Simulation summary

| Crystal | Space group | Case | Functional | Remark | Result |
|---|---|---|---|---|---|
| ScAl$_3$ | Pm$\bar{3}$m | zinc incorporated on the scandium sublattice | r2SCAN meta-GGA | not checked against measurements | formation energy above that of the most favorable Zn site, at the Al-rich extreme where the formation energy of a native defect falls to zero 0.29 eV; formation energy above that of the most favorable Zn site, at the Sc-rich extreme where the formation energy of a native defect falls to zero 3.75 eV; relative formation energy of Zn (most stable site = 0) at chemical potentials midway between the two limits 2.02 eV |
| MoSi$_2$ | I4/mmm | zinc incorporated on the silicon sublattice | r2SCAN meta-GGA | not checked against measurements | formation energy above that of the most favorable Zn site, at the Mo-rich extreme where the formation energy of a native defect falls to zero 0.00 eV; formation energy above that of the most favorable Zn site, at the Si-rich extreme where the formation energy of a native defect falls to zero 2.03 eV; relative formation energy of Zn (most stable site = 0) at chemical potentials midway between the two limits 0.00 eV |
| CuAl2 | I4/mcm | Zn on Al's site | RPBE | not checked against measurements | formation energy above that of the most favorable Zn site, at the Cu-rich extreme where the formation energy of a native defect falls to zero 0.00 eV; formation energy above that of the most favorable Zn site, at the Al-rich extreme where the formation energy of a native defect falls to zero 0.43 eV; relative formation energy of Zn (most stable site = 0) at chemical potentials midway between the two limits 0.00 eV |